Simulation summary

r2SCAN predicts that an O atom (bonded to 3 In and 1 Zn; to 3 In without the defect; 3.58 Å from the defect) at an O vacancy (charge +2; the missing O was bonded to 3 In; nearest metals In at 2.2 Å, In at 2.2 Å, In at 2.8 Å, In at 3.3 Å and In at 3.6 Å) in amorphous In-Zn oxide (In:Zn = 2:1) (remark: such values missed their lab check; a learned potential made the glass; includes a lasting rearrangement of the glass) has a nuclear quadrupole coupling constant C_Q of ¹⁷O of -2.64 MHz and an EFG tensor asymmetry of 0.34.
B2GP-PLYP-D3(BJ)//ωB97X-D3(BJ) gives the gas-phase dissociative ionization e⁻ + MoCl3(OiPr) → MoCl2(OiPr)⁺ + Cl + 2 e⁻ (remark: not checked against measurements) a 0 K thermochemical threshold energy of 11.08 eV.
r2SCAN on HSE06 geometries gives the fluorine-aluminum pair (F$_{\mathrm{i}}$–Al$_{\mathrm{Hf}}$) in baddeleyite-type HfO$_2$ (charge -1, spin 1/2, about C1 symmetry, nucleus: F with 3 Hf at 2.12 to 2.66 Å and 3 O at 2.36 to 2.42 Å, part of the defect, 2.36 Å from the atom with the most spin) (remark: this charge is never the stable one; in a test radical the isotropic part was over 25% off the all-electron value) a ¹⁹F isotropic hfc constant of -8.35 MHz and a ¹⁹F dipolar hyperfine coupling T (A∥ = A$_{iso}$ + 2T) of 3.75 MHz.
LAK on r2SCAN geometries gives an O atom (bonded to 2 In and 1 Ga; 3.40 Å from the defect) at interstitial H (charge +1; as a hydroxyl; nearest metals In at 2.7 Å, In at 2.7 Å, In at 2.7 Å, Ga at 3.0 Å and In at 3.3 Å) in a-InGaO (In:Ga = 1:1) (remark: such values missed their lab check; a learned potential made the glass) a nuclear quadrupole coupling constant C_Q of ¹⁷O of 5.04 MHz.
RPBE on r2SCAN geometries gives the CTB on (111) in Ir (space group Fm-3m, #225) (2% biaxial tensile strain in the plane) (remark: not checked against measurements) a fault energy per unit area of 142 mJ/m².
r2SCAN+rVV10 predicts that chromium-doped ZrO$_2$, antipolar orthorhombic phase (Pbca), 6.25% of cation sites doped, 1.56% of oxygen sites vacant as compensation (σ = 0, single SQS configuration, Zr$_{30}$Cr$_2$O$_{63}$) has an average Bader charge per Cr atom of 1.88 e, an average Bader charge per Zr atom of 2.69 e and an average Bader charge per O atom of -1.34 e.
a mean-field microkinetic model on optB88-vdW//rev-vdW-DF2 (worse than guessing on published processes) predicts that thermal ALD of IrAl on Al/Ir-terminated IrAl(110) from Ir(EtCp)(cod), then AlH(CH3)2 (doses: 10 Pa for 2 s then 100 Pa for 10 s, with 5 s purges, cod: 1,5-cyclooctadiene) (remark: this model missed its lab check; the model has no sink for the precursor's carbon, so any that stays limits growth; no growth of IrAl, with solid C favoured; that may be false, as this functional puts deposition too far uphill) has a net Al deposition per ALD cycle at 100 °C of 0.00 atoms/nm², a net Ir deposition per ALD cycle at 100 °C of 0.00 atoms/nm², a net Al deposition per ALD cycle at 200 °C of 0.00 atoms/nm² and a net Ir deposition per ALD cycle at 200 °C of 0.00 atoms/nm².
HSE06 on r2SCAN geometries gives an O atom (bonded to 4 In; 3.84 Å from the defect) at interstitial H (charge -1; as H on metal; nearest metals In at 1.7 Å, Zn at 2.8 Å, In at 3.1 Å, Ga at 3.2 Å and Ga at 3.2 Å) in amorphous phase of In-Ga-Zn-O with 3:2:1 cation stoichiometry (remark: such values missed their lab check; a learned potential made the glass; usually not the lowest form at this charge; the sign means little, as η is near 1) a nuclear quadrupole coupling constant C_Q of ¹⁷O of -2.57 MHz.
r2SCAN+rVV10 predicts that the band of the Hf-O stretch of O bonded to Ge and Hf (mixed with the Ge-O stretch of O bonded to Ge and Hf; one mode per cell) at the reacting site after the step O-H* + HfCl4 → O-HfCl3* + HCl on Ge(100)-(2×1) surface made up of H–Ge–Ge–OH dimers with all OH groups on one side of the row (lateral cell size 1.3 nm²) (remark: not checked against measurements; this method's intensities are noisy on Si and Ge, and weak ones by twofold or more; the product may have lower forms) has a per-cell infrared absorption intensity for light polarized normal to the surface of 140 km/mol.
r2SCAN on r2SCAN+rVV10 geometries gives a C atom (bonded to 2 H and 2 C; one of 2 alike) of intact adsorbed BuNH2 on Ru(0001), with a full layer of H in fcc hollows (coverage 0.99 per nm²) (remark: the hole is probably overscreened in this small cell) an atoms-in-molecules (AIM) charge on C with the core vacancy present and its charge counted of -1.07 e and a Bader electrons gained by the adsorbate upon core-hole creation (overestimates the charge transfer) of 0.28.
r2SCAN-D4//ωB97X-D3(BJ) predicts that the gas-phase dissociative electron attachment e⁻ + nBuOH → nBu⁻ + OH (parent molecule: 1-butanol) (remark: not checked against measurements) has a 0 K thermochemical threshold energy of 3.87 eV.
r2SCAN+rVV10 predicts that a shorted capacitor of (0001)-oriented wurtzite-type Al$_{0.67}$Sc$_{0.33}$N with (001)-oriented, MoO$_2$-terminated SrMoO$_3$ electrodes (8 cation planes thick, ordered alloy with zigzag chains of the rarer cation, cubic perovskite SrMoO3 strained to fit the film, single domain, polarity named as it started, at the interface that the polarization points away from) (remark: not checked against measurements; the film didn't stay uniform, so its phase and any polarization are only the starting ones; an electrode reconstructed; an interface reacted) has an interplanar distance from the film's interfacial cation layer to the nearest electrode plane of 2.55 Å, a buckling of the first electrode layer of 2.87 Å, a net charge of the nearer electrode half by Bader partitioning, normalised to interface area of 0.33 e/nm², a mean N Bader charge (outermost N sites of the film) of -1.88 e and a height of the film's outermost N atom relative to its last cation plane of 2.50 Å.
ωB97M-V//ωB97X-D3(BJ) predicts that the gas-phase dissociative ionization e⁻ + BF3(SMe2) → BF2(SMe2)⁺ + F + 2 e⁻ (remark: not checked against measurements) has a 0 K thermochemical threshold energy of 12.39 eV.
r2SCAN gives an O atom (bonded to 3 In; to 3 In and 1 Zn without the defect; 3.31 Å from the defect) at an O vacancy holding one H (charge +1; as H on metal; the missing O was bonded to 2 Ga and 1 Zn; nearest metals Ga at 1.8 Å, Ga at 2.1 Å, Zn at 2.7 Å, In at 3.6 Å and In at 3.9 Å) in amorphous InGaZnO4 of low density (5.24 g/cm³) (remark: such values missed their lab check; a learned potential made the glass) a nuclear quadrupole coupling constant C_Q of ¹⁷O of 4.95 MHz and an EFG tensor asymmetry of 0.62.
PBEsol (partly with r2SCAN force constants) + T-matrix and Boltzmann transport predicts that a lanthanum dopant on a silicon site (La$_{\mathrm{Si}}$) in β-Si$_3$N$_4$ (charge state -1, off-site La (interstitial–vacancy-like), free-carrier scattering neglected, directionally averaged) (remark: the same calculation in r2SCAN missed its lab check on dopants that give free carriers; the defect's scattering is probably a little low; this method makes the pure crystal's conductivity far too high) has a phonon thermal conductivity at 300 K and a defect density of 1 × 10¹⁷ cm⁻³ of 162 W m⁻¹ K⁻¹, a phononic thermal conductivity at 300 K with 1 × 10¹⁸ defects per cubic centimeter of 155 W m⁻¹ K⁻¹, a 300 K lattice thermal conductivity at a defect density of 1E19 cm-3 of 118 W m⁻¹ K⁻¹ and a κ$_{latt}$(300 K) at a defect concentration of 1×10²⁰ cm⁻³ of 47.0 W m⁻¹ K⁻¹.
r2SCAN predicts that Pd on Ni's site in NiSi (space group Pnma) has a q$_{Bader}$(Pd) of -0.93 e, a μ(Pd) of 0.0 μB, an Ω$_{rel}$ of 6.2 Å^3, a closest Pd-Si contact of 2.35 Å and a closest Pd-Ni contact of 2.66 Å.